Simulation summary

[r²SCAN+rVV10] low-cristobalite SiO2(101) with 4.9 single silanol groups per square nanometre, reaction O-SiMe3* + [AlMe2(OiPr)]2 → O-Al2Me3(OiPr)2* + SiMe4 (inhibitor's displacement; following O-H* + SiMe3(NMe2) → O-SiMe3* + HNMe2; the grafted Si is bonded to one O of the surface), 1.63 nm² surface cell: Bader charge of the reacting Si atom at the transition state = 2.92 e, Bader charge of the reacting Al atom at the transition state = 2.47 e, Bader charge of the reacting C atom at the transition state = -0.89 e